Calculated properties

At the optB88-vdW//rev-vdW-DF2 level, the reaction CH3OH* → CH3* + OH* on Rh(111) precovered with 1.9 acac per nm² (1.57 nm² cell, acac: acetylacetonate) (remark: not checked against measurements) shows a ΔE of reaction with adsorbates at infinite separation of -0.02 eV.

According to rev-vdW-DF2, the reaction RuO(chd)* → Ru(chd)* + O* on Ru(0001) (chd: 1,3-cyclohexadiene) (remark: this method puts whole depositions too far uphill) has a ΔE of reaction with adsorbates at infinite separation of -0.20 eV.

At the RPBE//rev-vdW-DF2 level, the surface reaction CH$_3$C(CH$_3$)N* + O* ⟶ CH$_3$C(CH$_2$)N* + OH* on the Mo(110) slab (remark: not checked against measurements) shows a ΔE of reaction with adsorbates at infinite separation of 0.62 eV.

At the rev-vdW-DF2//r2SCAN+rVV10 level, the reaction O-H* + Mo(cht)(CO)3 → O-Mo(CO)3(cht·H)* (Mo(cht)(CO)3 = tricarbonyl(cycloheptatriene)molybdenum) on TiN(111), with a full layer of O in the places of the next N, and H on one O in three (0.93 nm² cell) (remark: not checked against measurements; a structure isn't fully relaxed) shows an annealed-surface reaction energy, separated reactants to adsorbed products of -0.36 eV.

According to rev-vdW-DF2//r2SCAN+rVV10, the reaction SiH2Cl2 → SiH2Cl* + Cl* on amorphous Al$_2$O$_3$ film surface with an areal OH density of 7.2/nm² (A = 1.11 nm² per cell) (remark: not checked against measurements; a product has no bond to the surface, and might desorb; one patch of a glass that a learned potential made; other bonds change too; the slab has a lower form) has a reaction energy to the adsorbed products, relative to the separated reactants of -0.71 eV.

According to r2SCAN+rVV10//rev-vdW-DF2, the reaction Al(iPr-amd)Cl* → AlCl* + iPr-amd* on Al/Ni-terminated NiAl(110) (iPr-amd: N,N'-diisopropylacetamidinate) (remark: this method puts whole depositions too far uphill) has a ΔE of reaction with adsorbates at infinite separation of 0.60 eV.

According to r2SCAN+rVV10, the reaction [C4H7O2]* + HfCp(NMe2)3 → NMe2* + [C4H7O2]Hf(C5H5)(NMe2)2 (HfCp(NMe2)3 = (cyclopentadienyl)tris(dimethylamido)hafnium) at a full inhibitor layer of butanoic acid (bound by nPrCOOH + OH* → C4H7O2* + H2O; 3.4 per nm²) on amorphous SiO$_2$ film surface with an areal OH density of 4.1/nm² (A = 1.45 nm² per cell) (remark: not checked against measurements; one patch of a glass that a learned potential made; the slab has a lower form) has a reaction energy to the adsorbed products, relative to the separated reactants of -1.24 eV and a ΔE, separated reactants → separated products of -0.43 eV.

According to r2SCAN+rVV10//rev-vdW-DF2, the reaction Sc(C2H4)Br2* → ScBr2* + C2H4* on Al/Sc-terminated Al3Sc(111) (remark: this method puts whole depositions too far uphill) has a ΔE of reaction with adsorbates at infinite separation of -0.03 eV.

According to rev-vdW-DF2, the reaction Ta(CO)3* → Ta(CO)2* + CO* on Si-terminated TaSi2(10-12) (remark: this method puts whole depositions too far uphill) has a ΔE of reaction with adsorbates at infinite separation of 0.03 eV.

According to rev-vdW-DF2//r2SCAN+rVV10, the reaction BuCHCH2 → C6H11* + H* (by C-H scission; BuCHCH2 = 1-hexene) on clean W(110) (A = 1.13 nm² per cell) (remark: not checked against measurements) has a reaction energy to the adsorbed products, relative to the separated reactants of -2.40 eV.

At the RPBE//rev-vdW-DF2 level, the reaction Rh(CH3)F5* + H* → RhF5* + CH4* on Al/Rh-terminated RhAl(110) (remark: this method puts whole depositions too far uphill) shows a ΔE of reaction with adsorbates at infinite separation of -1.50 eV.

According to r2SCAN+rVV10//rev-vdW-DF2, the elementary step CCHCHCHCCHC* + * → CCHCHCHC* + CHC* on Ir(111) (remark: not checked against measurements) has a ΔE of reaction with adsorbates at infinite separation of 0.31 eV.

At the optB88-vdW//r2SCAN+rVV10 level, the reaction O-H* + MoO2Cl2 → O-MoO2Cl* + HCl at a full inhibitor layer of trimethoxy(propyl)silane (bound by Si(nPr)(OMe)3 + H* → SiC5H13O2* + CH4O; 2.5 per nm²), less one molecule per cell, on amorphous HfO$_2$ film surface with an areal OH density of 6.7/nm² (A = 1.19 nm² per cell) (remark: not checked against measurements; one patch of a glass that a learned potential made; the separated products may be too high) shows a ΔE, separated reactants → separated products of -0.76 eV.

At the HSE06-D3(BJ)//r2SCAN+rVV10 level, the reaction N-H* + N-SiH2I* → (N)2SiH2* + HI (later ligand exchange; following N-H* + SiH2I2 → N-SiH2I* + HI; the grafted Si is bonded to one NH of the surface) on β-Si3N4(0001) with 6.0 NH2 and 6.0 NH per nm² (1.50 nm² cell) (remark: not checked against measurements) shows a reaction energy to the separated products of 1.12 eV, a ΔE(ads. products), pre-desorption reaction energy of -0.06 eV and a product desorption energy of 1.19 eV.

According to optB88-vdW//rev-vdW-DF2, the reaction C2H5* → C2H4* + H* on Si-terminated CoSi2(111) (remark: not checked against measurements) has a ΔE of reaction with adsorbates at infinite separation of 0.68 eV.

At the rev-vdW-DF2//r2SCAN+rVV10 level, the reaction MoO2Cl2 → MoO2Cl* + Cl* at a full inhibitor layer of ethanol (bound by EtOH → C2H5O* + ½ H2; 5.4 per nm²), less one molecule per cell, on clean Co(0001) (A = 1.47 nm² per cell) (remark: not checked against measurements; the reference layer relaxed to a lower form) shows a reaction energy to the adsorbed products, relative to the separated reactants of -1.86 eV.